DFT results

| Crystal | Symmetry | Theory | Remark | Highest zone-centre vibration of the computed cell [cm⁻¹] |
|---|---|---|---|---|
| SrFeOsO6 | P312 | r2SCAN meta-GGA | doubtful | 754.8 |